Calculated properties

r2SCAN gives triclinic CoAl7Ru8O32 (P-1) a density of 5.55 g cm⁻³, an E_compound − E_competing phases of 12 meV per atom and a crystal binding energy relative to isolated atoms of 5.44 eV/atom.

band alignment in G0W0 (on r²SCAN's bands) gives a (0001) slab of rhombohedral Bi2GeTe4 (R-3m) a G₀W₀ ionisation potential (IP) of 5.33 eV and a G0W0 electron affinity of the most stable surface of 4.56 eV.

r2SCAN predicts that Ca2Bi2Se5 (P-3m1) has a density of 5.76 g cm⁻³, an E_compound − E_competing phases of 14 meV per atom and a crystal binding energy relative to isolated atoms of 3.63 eV/atom.

r²SCAN, from the Fermi surface gives B2 YRh (Pm-3m) an average plasma frequency of 4.60 eV.

r2SCAN predicts that a (011) slab of orthorhombic ErBiO3 (Ibca) has a surface energy per unit area of 0.72 J m-2.

r2SCAN gives hexagonal Hf5Ge3O (P63/mcm) (nonmagnetic calculation) a V/N of 16.6 A^3/atom.

r²SCAN+rVV10 gives tetragonal La4Bi2O (I4mm) a density of 7.90 g cm⁻³, an E_compound − E_competing phases of 54 meV per atom, a crystal binding energy relative to isolated atoms of 5.19 eV/atom and a total density of states (TDOS) at E_F of 0.56 per eV per atom.

r2SCAN predicts that a (100) slab of cubic Eu3InN (Pm-3m) has a surface energy per unit area of 0.68 J m-2.

r2SCAN gives a F_i center in rhombohedral ordered W0.875Mo0.125 (R-3m) a binding energy of a single interstitial F atom of -2.33 eV, a volume change on inserting one F atom of 11.2 Å3 and a change in total magnetic moment of the cell on adding one F atom of 0.00 μB.

HSE06 with spin-orbit coupling where it matters, at 300 K gives monoclinic YBi15O24 (Pm) a HSE06 electron DOS mass of 0.37 mₑ.

r2SCAN predicts that the (010) surface of Nb5Mo (C2/m) (remark: on (010), with the saddle 2.13 eV below the gas) has a N2 dissociation barrier starting from the gas-phase molecule at the r2SCAN level of 0.00 eV.

PBEsol+U+V (U and V by linear response) gives monoclinic Cu2NiSiO5 (C2/m) (element: Cu) a largest atomic magnetic moment from PBEsol+U+V of 1.71 μB.